Computed values

When a vacancy on O's site in alpha-Al2O3 (R-3c) (neutral, 1e20 defects/cm³, averaged over directions) is calculated with r2SCAN + T-matrix and Boltzmann transport (remark: this method missed its lab check; a lower structure may have been missed; this charge state may not be the stable one), the phonon thermal conductivity at 300 K with mean free paths limited to 20 nm by boundary scattering is 12.2 W/mK, the phonon thermal conductivity at 300 K with mean free paths limited to 100 nm by boundary scattering is 20.1 W/mK and the phonon thermal conductivity at 300 K with mean free paths limited to 1000 nm by boundary scattering is 29.7 W/mK.
We ran optB88-vdW//r2SCAN+rVV10 on the reaction [C4H9S]* + Hf(NMe2)4 → NMe2* + [C4H9S]Hf(NMe2)3 (Hf(NMe2)4 = tetrakis(dimethylamido)hafnium) at a full inhibitor layer of butanethiol (bound by BuSH → C4H9S* + ½ H2; 5.9 per nm²), less one molecule per cell, on bare Mo(110) (1.54 nm² cell) (remark: not checked against measurements; from a constrained structure, not a true saddle) and found that its transition-state energy referenced to the reactants at infinite separation is 4.47 eV and its activation barrier from the adsorbed state is 5.27 eV.
We ran LAK on r2SCAN geometries on an O atom (bonded to 1 In and 3 Zn at 1.94 to 2.22 Å) in a-In–Ga–Zn–O with cation ratio In:Ga:Zn = 1:1:4 (defect-free, quenched sample 1) (remark: such values missed their lab check; a learned potential made the glass) and found that its oxygen-17 quadrupolar coupling C_Q is 1.83 MHz.
When the gas-phase dissociative ionization e⁻ + CF3C≡CF → C3F3 + F⁺ + 2 e⁻ (parent molecule: tetrafluoropropyne) is calculated with r2SCAN-D4//ωB97X-D3(BJ), the 0 K thermochemical limit for the reaction is 22.12 eV.
We ran DFT-LDA on wurtzite Al0.75Sc0.25N with Ca on 4.17% of the cation sites and Hf on 4.17% of the cation sites (stress-free, one quasi-random Al32Sc12Hf2Ca2N48 cell) and found that its longitudinal acoustic velocity along c (open circuit) is 8.30 km s⁻¹.
We ran LDA on r2SCAN+rVV10 geometries on a free-standing (100) slab of tetragonal (P42/nmc) ZrO2 with 8 cation layers (indexed on a 3.6 × 3.6 × 5.2 Å cell, with 4 H2O taken up on each face per 37 Å² cell) (remark: the same calculation in r2SCAN+rVV10 missed its lab check; rough, as the bare film leaves this phase) and found that its reaction energy per H2O taken up by the bare film (negative if exothermic) is -1.378 eV.
When the reaction [C8H17S]* + Ru(EtCp)2 → EtCp* + [C8H17S]Ru(EtCp) (Ru(EtCp)2 = bis(ethylcyclopentadienyl)ruthenium) at a full inhibitor layer of 1-octanethiol (bound by OctSH → C8H17S* + ½ H2; 6.1 per nm²), less one molecule per cell, on bare Cu(111) (1.48 nm² cell, gas at 10 Pa) is calculated with transition-state theory on optB88-vdW//r2SCAN+rVV10 (remark: not checked against measurements; a higher saddle may lie on the way; an inhibitor lifts off the surface, over an unknown barrier; from a constrained structure, not a true saddle; includes a rearrangement of the surface; the top may be a constrained point on the way into the layer; with estimated vibrations), the Arrhenius activation energy of the surface reaction starting from the adsorbed state at 250 °C is 2.43 eV, the log10 of the surface reaction rate constant relative to the adsorbed state, k in s⁻¹, T = 250 °C is -9.5 and the log10 of the reaction probability at 250 °C is -33.2.
We ran ωB97M-V//r2SCAN+rVV10 on the reaction Hf* + 4 Cl* + CH4(g) → Hf vacancy + HfCl3(CH3)(g) + HCl(g) at a top Hf atom (originally bonded to 4 O and 3 Cl) on chlorinated monoclinic HfO2(-111), with 9.2 Cl per nm² (1.31 nm² cell) (remark: r2SCAN+rVV10 missed its lab check on which materials etch; includes the strain of a crowded layer; may include a rearrangement of the surface) and found that its overall ΔE per removed atom is 3.79 eV.
We ran r2SCAN+rVV10 on the reaction H2O(g) → O(surface) + H2(g) on initially bare Ru(10-10), after adsorbing 26.2 O per nm² (0.92 nm² cell) (remark: this method missed its lab check; a rebuilt layer, which a real surface needn't reach; r2SCAN+rVV10's magnetism here may be an artefact) and found that its average reaction energy from zero to this coverage is 0.60 eV.
We ran ωB97M-V without VV10//ωB97X-D3(BJ) on gaseous GaCl(OH2) (name: aquachlorogallium) and found that its molecular dipole moment is 3.29 D.
When the reaction Al* + 3 F* + CH3SH(g) → AlF2(SCH3)(g) + HF(g) at the added Al atom (originally bonded to 5 F) on α-AlF3(01-12) plus one AlF3 unit (1.92 nm² cell) is calculated with r2SCAN+rVV10 (remark: this method missed its lab check on which materials etch), the overall ΔE per removed atom is 4.23 eV.
When SiF2I2/t-WSi2(112) (Si-terminated) is calculated with detailed balance with unit sticking on optB88-vdW//rev-vdW-DF2 (remark: the same calculation in rev-vdW-DF2 missed its lab check on binding energies), the base-10 logarithm of the desorption rate constant in s⁻¹ at 200 °C is 10.6, the base-10 logarithm of the desorption rate constant in s⁻¹ at 300 °C is 11.6 and the base-10 logarithm of the desorption rate constant in s⁻¹ at 400 °C is 12.3.
When an O atom (bonded to 1 In and 3 Zn; 3.17 Å from the defect) at interstitial H (charge -1; as a hydroxyl; nearest metals Zn at 2.4 Å, Zn at 2.5 Å, Zn at 2.6 Å, In at 2.8 Å and Zn at 3.1 Å) in a-In–Ga–Zn–O with cation ratio In:Ga:Zn = 1:1:2 is calculated with r2SCAN meta-GGA (remark: not checked against measurements; a learned potential made the glass; it may ionize in a larger cell; metals trap two of the electrons, and in HSE06 such forms are almost never as stable as charge +1; without the cell's charged background, about 0.2 eV higher per unit of positive charge; with the core hole its sign may differ), the initial-state ΔBE(O 1s) vs. the O mean in the defect-free film is 0.02 eV and the initial-state ΔBE(O 1s) vs. the same atom without the defect is 0.06 eV.
When single Sb atom on unsupported 1H-phase MoSe2 monolayer with one Mo atom removed is calculated with r2SCAN+rVV10 (remark: this method missed its lab check), the depth of the deepest binding site below the free-atom energy (positive if bound) is 4.11 eV, the energy at the most stable site relative to bulk Sb is -1.32 eV and the energy of the most strongly bound site measured from the adatom state on the pristine sheet is -3.82 eV.
When cyclo[CCHCHCHCH] on the Al termination of θ-CuAl2(001) is calculated with optB88-vdW//rev-vdW-DF2 (remark: the same calculation in rev-vdW-DF2 missed its lab check), the formation energy w.r.t. CH4(g) + H2(g) is 5.01 eV.
We ran HSE06 on r2SCAN geometries on an O atom (bonded to 3 In and 1 Ga at 1.95 to 2.19 Å) in low-density non-crystalline InGaZnO4 (mass density 5.53 g/cm³) (defect-free, quenched sample 3) (remark: such values missed their lab check; a learned potential made the glass) and found that its oxygen-17 quadrupolar coupling C_Q is -2.41 MHz.